Calculated properties

a-HfO2 on monolayer WSe2, Se atom (bonded to 3 W at 2.49 to 2.50 Å; 3.5 Å from the defect's centre; 1.4 Å into the monolayer WSe2 from the other interface) at a Se vacancy (charge 0; 1.6 Å into the monolayer WSe2 from the interface) in a stack by PBEsol ΔSCF on HSE06+D3(BJ) geometries (remark: atoms' shifts narrowly missed their lab check; one small model of the interface) => core-level Se 3d binding-energy shift (relative to the same atom without the defect) -0.09 eV, initial-state part of the Se 3d shift (relative to the same atom without the defect) -0.09 eV, final-state (screening) part of the Se 3d shift (relative to the same atom without the defect) 0.00 eV